DFT results

r²SCAN gives Ba₃CaTi₄O₁₀ (#139) (using the Ba₃EuTi₄O₁₀ cell parameters) (remark: doubtful: the cells may be in different spin or electronic states, so their differences needn't come from the stated change) an average DOS within approximately ±0.4 eV of the Fermi level of 0.358 states/eV per atom, an isotropic shear modulus μ (Hill approximation) of 64.75 GPa, a Hill Young's modulus EH of 166.4 GPa, a stiffness matrix element C11 of 298.8 GPa, a stiffness matrix element C12 of 93.21 GPa and a stiffness matrix element C13 of 70.22 GPa.
Experiment gives Mn3Ge (hexagonal, P63/mmc) an ordered moment of 2 μB (for Mn, neutron diffraction). LDA (VWN) gives Mn3Ge (Pm-3n) an average DOS within approximately ±0.2 eV of the Fermi level of 1.568 states/eV per atom, an electron spin polarization in an energy window around EF of 34.00 % and a highest spin moment of any atom of 0.500 Bohr magnetons.
SCAN predicts that Ba₂CdSeO₆ (#225) has a formation energy per atom of -1.99 eV per atom.
SevenNet-0 (machine-learned potential) predicts that TaMo₁₅ (#221) (biaxial ε∥ = +1%, (001) plane) has a strain energy of 2.187 meV per atom and a direction-averaged in-plane stress σip (positive for tension) of 2.163 GPa.
GGA-PBEsol gives BaCaP (#129) (remark: without LO-TO splitting) a maximum zone-center phonon frequency (no LO-TO splitting) of 243 cm^-1.
N12-SX predicts that Cd₄Hf₃SnO₁₂ (#2) (uniaxial strain ε = +3% along [001]) has an onset energy of strong light absorption (abs. coeff. 10/μm) of 4.946 eV, a R(589 nm) of 11.84 %, a real refractive index (589 nm) of 2.049, a k (589 nm) of 0.000, a real refractive index (193 nm) of 2.504 and a k (193 nm) of 0.459.
HSEsol predicts that Zr₃ZnP (#63) (remark: doubtful: it relaxed to a cell whose proportions differ from the given one's by over 8%) has a volume per atom of 19.6 Å³ per atom.
optB86b-vdW gives NiCu (Pm-3m) an average DOS within approximately ±0.2 eV of the Fermi level of 1.604 states/eV per atom, an average electron speed at the Fermi level of 1.855 10⁵ m/s, an electron spin polarization in an energy window around EF of -48.84 % and a highest spin moment of any atom of 0.203 Bohr magnetons.
optB88-vdW gives CdPd₂Zn (#225) a formation energy per atom of -0.42 eV per atom.
r²SCAN predicts that MnCoF6 (R-3) (remark: not the ground state; without LO-TO splitting) has a maximum zone-center phonon frequency (no LO-TO splitting) of 580 cm^-1.
vdW-DF2 predicts that Ti₃Sn (#221) (biaxial ε∥ = -0.8%, (001) plane) has a strain energy of 0.562 meV per atom and a direction-averaged in-plane stress σip (positive for tension) of -0.455 GPa.
r²SCAN gives Sr3Al2Cd4 (C2/m) an elastic Debye temperature θD of 232.9 K.